We ran HSEsol on substitutional Ga on the Au site (next to 2 In, 4 Mg and 3 Y) in Mg2Y3Au3In in Cm (site fraction 1/9) and found that its average DOS within approximately ±0.4 eV of the Fermi level is 0.476 states/eV per atom.
When ordered Ta0.5Nb0.5Cr2 in I-4m2 is calculated with LAK, the average DOS within approximately ±0.4 eV of the Fermi level is 0.913 states/eV per atom.
We ran DFT (LDA) on substitutional Mg on the In site in InSnSb in P63mc (12.5% Mg doping) and found that its average DOS within approximately ±0.4 eV of the Fermi level is 0.350 states/eV per atom.
We ran r²SCAN+rVV10 on substitutional Pd on the Rh site in La2RhZn3 in Pmm2 (site fraction 1/4) and found that its average DOS within approximately ±0.4 eV of the Fermi level is 0.704 states/eV per atom.
We ran optPBE-vdW on substitutional Ta on the Sc site in Sc2Rh5B2Ge in P4/mbm (site fraction 1/8) and found that its average DOS within approximately ±0.4 eV of the Fermi level is 0.326 states/eV per atom.
When Ti6PdIn in Pm-3 is calculated with BLYP, the average DOS within approximately ±0.4 eV of the Fermi level is 1.339 states/eV per atom.
We ran hybrid DFT (HSE06) on a neutral As vacancy in Nb4AlC2As in P-6m2 (32-atom supercell) and found that its average DOS within approximately ±0.4 eV of the Fermi level is 0.324 states/eV per atom.
When Zr3Ru2Si4 in C2/m is calculated with hybrid DFT (HSE06), the average DOS within approximately ±0.4 eV of the Fermi level is 0.374 states/eV per atom.
We ran DFT (PBEsol) on Fe6Pt2PdNi in P4mm and found that its average DOS within approximately ±0.4 eV of the Fermi level is 0.933 states/eV per atom, its spin polarization P close to the Fermi level is -35.56 %, its G_Hill is 90.01 GPa, its E_VRH is 236.6 GPa, its elastic modulus C11 is 383.8 GPa and its elastic modulus C12 is 95.24 GPa.
We ran DFT (r2SCAN) on a neutral Te vacancy (site 2 of 2) in Y8PtGe3Te4 in R-3m (32-atom supercell) and found that its average DOS within approximately ±0.4 eV of the Fermi level is 0.476 states/eV per atom.
We ran DFT (PBEsol) on substitutional Cd on the In site in Sc3Ru2In3 in P-62m (site fraction 1/9) and found that its average DOS within approximately ±0.4 eV of the Fermi level is 0.694 states/eV per atom.
We ran HISS on a neutral Cu-on-Sn antisite (site 1 of 3) in Ca2AgCu3Sn4 in P-4m2 (30-atom cell) and found that its average DOS within approximately ±0.4 eV of the Fermi level is 0.333 states/eV per atom.
When a neutral Hf vacancy in YHfGe in P4/nmm (24-atom supercell) is calculated with r²SCAN+SOC, the average DOS within approximately ±0.4 eV of the Fermi level is 0.791 states/eV per atom.
We ran r²SCAN+rVV10 on a neutral N interstitial in TaFePt14 in P4/mmm (32-atom cell) and found that its average DOS within approximately ±0.4 eV of the Fermi level is 0.884 states/eV per atom, its spin polarization P close to the Fermi level is -3.43 %, its net spin magnetisation per cell is 10.24 μ_B and its maximum local spin moment is 3.593 μ_B.
When Mo substituting for W in WAlO4 in Cmmm (1 in 4) is calculated with N12 (remark: doubtful: the cell's symmetry or starting geometry may have kept it from a lower structure), the average DOS within approximately ±0.4 eV of the Fermi level is 0.221 states/eV per atom.
When substitutional Fe on the Al site (site 1 of 7) in Co3Ni4Al7 in P4mm (7.14% Fe doping) is calculated with v2-sregTM (remark: doubtful: the cells may be in different spin or electronic states, so their differences needn't come from the stated change), the average DOS within approximately ±0.4 eV of the Fermi level is 0.500 states/eV per atom and the net spin magnetisation per cell is 6.318 μ_B.